DFT-r2SCAN predicts that Cl on Si's site near Si on Zr's site in ZrSi2 (Cmcm, No. 63) (remark: another form has nearly the same energy) has a distance from the Cl defect atom to the nearest Si site of the perfect lattice of 0.20 Å.